Calculated properties

the gas-phase reaction MoF3(OH)2 → MoF2(OH)2 + F was studied in PBE0-D3(BJ), where its d_reactant(Mo-F), leaving ligand equals 1.901 Å, its Wiberg-Mayer bond order to the leaving group (total) equals 0.65, its relaxed stretching force constant of the bond being broken equals 345 N/m, its QTAIM charge of the leaving ligand in the reactant equals -0.68 e and its electronic dissociation energy with fragments kept at their geometries in the reactant equals 485 kJ/mol. the gas-phase reaction MoOF3 → MoOF2 + F was studied in PBE0-D3(BJ), where its d_reactant(Mo-F), leaving ligand equals 1.852 Å, its Wiberg-Mayer bond order to the leaving group (total) equals 0.78, its relaxed stretching force constant of the bond being broken equals 387 N/m, its QTAIM charge of the leaving ligand in the reactant equals -0.61 e and its electronic dissociation energy with fragments kept at their geometries in the reactant equals 485 kJ/mol. Within PBE0-D3(BJ), the gas-phase reaction MoF → Mo + F is found to have a d_reactant(Mo-F), leaving ligand of 1.891 Å, a Wiberg-Mayer bond order to the leaving group (total) of 0.79, a relaxed stretching force constant of the bond being broken of 363 N/m, a QTAIM charge of the leaving ligand in the reactant of -0.70 e and an electronic dissociation energy with fragments kept at their geometries in the reactant of 455 kJ/mol. Within PBE0-D3(BJ), the gas-phase reaction MoF4 → MoF3 + F is found to have a d_reactant(Mo-F), leaving ligand of 1.848 Å, a Wiberg-Mayer bond order to the leaving group (total) of 0.82, a relaxed stretching force constant of the bond being broken of 440 N/m, a QTAIM charge of the leaving ligand in the reactant of -0.62 e and an electronic dissociation energy with fragments kept at their geometries in the reactant of 484 kJ/mol.